clean (10-10) surface of AlN, F atom (bonded to Al of the surface) of reacted CF2 (split into CF (on Al and N) and F (on Al)), θ = 1.08 nm⁻² by r²SCAN ΔSCF on r²SCAN+rVV10 geometries (remark: its lab check passed, but had no case like this; other products may be lower) => F 1s BE (vs. E_vac of the adsorbate-free surface, one-point calibration to experiment) 689.13 eV
CHNH* → HCN* + H* on Si/Ti-terminated Ti5Si3(0001) by RPBE//rev-vdW-DF2 (remark: its magnetic state may differ from rev-vdW-DF2's; the program warned about an electronic state) => reaction barrier measured from the adsorbed reactant 0.80 eV
methylated a-SiO2 (SiOCH model) with 2.8 Si-CH3 and 1.4 OH per nm², full inhibitor layer of acetic acid (bound by AcOH + OH* → C2H3O2* + H2O), supercell area 1.45 nm², surface density 0.7 molecules per nm² by r²SCAN+rVV10 (remark: another form might fill its gaps; one patch of a glass that a learned potential made; the slab may have a lower form) => fraction of surface area covered by the molecules' vdW spheres 0.12, diameter of the widest gap between adsorbed molecules 12.2 Å, mean vertical distance from the surface to the molecules' topmost atoms 2.2 Å
N(CH3)2 group transfer from adsorbed Al(N(CH3)2)Cl2 to the Al-terminated Al3Ta(110) surface leaving adsorbed AlCl2 by harmonic transition-state theory on optB88-vdW//rev-vdW-DF2 (remark: the same calculation in rev-vdW-DF2 missed its lab check on barriers) => log10 of the rate constant of the forward reaction in s⁻¹ at 200 °C 1.4, log10 of the rate constant of the forward reaction in s⁻¹ at 300 °C 3.6, log10 of the rate constant of the forward reaction in s⁻¹ at 400 °C 5.0, log10 of the site-normalized backward rate constant in s⁻¹ at unit coverages, 300 °C 8.7, log10 of the reactive sticking coefficient at 300 °C 0.0
a free-standing (110) film of 6 cation layers cut from tetragonal (P42/nmc) HfO2, indexed on a 3.6 × 3.6 × 5.2 Å cell, with 2 HF taken up on each face per 26 Å² cell by LDA on r²SCAN+rVV10 geometries (remark: not checked against measurements; it may have no barrier to the lower form; only metastable) => specific surface energy (mean of both faces, relative to the crystal and free HF at 0 K) -1.26 J/m^2, formation energy relative to monoclinic P21/c bulk and gas-phase HF at 0 K -226.9 meV per cation
clean (0001) facet of Ru, (cyclopentadienyl)tris(dimethylamido)hafnium adsorbed on a full inhibitor layer of (dimethylamino)trimethylsilane (bound by SiMe3(NMe2) → SiC5H14N* + ½ H2; 1.9 per nm²), less one molecule per cell,, 1.57 nm² supercell, gas pressure 10 Pa by transition-state theory on optB88-vdW//r²SCAN+rVV10 (remark: not checked against measurements; with estimated vibrations) => log10 θ_mol,eq (fractional, non-reactive) at 250 °C -0.9
rutile-structured TiO2 with 2 scandium substituted for titanium and 1 missing oxygen atom per 8 formula units, lowest-energy configuration found, (110) film coherently strained to SnO2, space group Cm, ideal rutile axes with a ≤ b, single domain at 0 K and constant strain by DFT-LDA (remark: the same calculation in r2SCAN+rVV10 missed its lab check; for one orientation of the dopants; undoped rutile TiO2 comes out much too soft) => mean static relative permittivity 59.8, static relative permittivity along the film normal 27.7, static dielectric constant ε_0 in the a direction 49.5, zero-frequency dielectric constant for E ∥ b 49.9, total (ionic + electronic) dielectric constant in the c direction 80.0
SiO2 on Si(001), Si atom (bonded to 2 O at 1.62 to 1.63 Å and 2 Si at 2.40 to 2.43 Å; 1.4 Å from the defect's centre; 0.1 Å into the amorphous SiO2 from the interface) at an O vacancy (charge 0; 1.4 Å into the amorphous SiO2 from the interface) in a stack by r²SCAN ΔSCF on HSE06 geometries (remark: atoms' shifts narrowly missed their lab check; one small model of the interface; the frozen core made Si's shifts 12% too large in test molecules; includes this model's interface dipole) => BE(Si 2p) − mean BE(Si 2p inside defect-free Si) 1.90 eV